Simulation summary

When HfZr2NbO8 (I4/mmm) is calculated with PBEsol, the formation energy is -3.22 eV/atom.
We ran r²SCAN on tetragonal HfRu4Zn2Ge (P4/mmm, #123) and found that its formation energy is -0.31 eV/atom.
When WRe2S2Se2Te2 (P3m1) is calculated with optB88-vdW (remark: doubtful: it includes the strain energy of another functional's geometry), the formation energy is -0.17 eV/atom.
When Mg2NiPdO6 (R3) is calculated with r²SCAN, the formation energy is -1.66 eV/atom.
When monoclinic Ag2In5 (C2/m, #12) is calculated with LDA (remark: doubtful: it includes the strain energy of another functional's geometry), the formation energy is 0.03 eV/atom.
When tetragonal Pt2GeSi (P4/nmm, #129) is calculated with PBEsol, the formation energy is -0.56 eV/atom.
When monoclinic Tl2Te5 (C2/m, #12) is calculated with OFR2 (remark: doubtful: it includes the strain energy of another functional's geometry), the formation energy is -0.13 eV/atom.
When tetragonal CdPb4Se5 (I4/mmm, #139) is calculated with PET-OMat-S (machine-learned potential), the formation energy is -0.53 eV/atom.
We ran HSE06 on Al7PAs4Sb2 (R3m) and found that its formation energy is -0.50 eV/atom.
When LiH3NI (P21) is calculated with r2SCAN+D3(BJ), the formation energy is -0.84 eV/atom.
When Pb3Te4 (C2/m) is calculated with HSE06, the formation energy is -0.33 eV/atom.
We ran r²SCAN on cubic Cr3IrN (Pm-3m, #221) (remark: doubtful) and found that its formation energy is -0.16 eV/atom.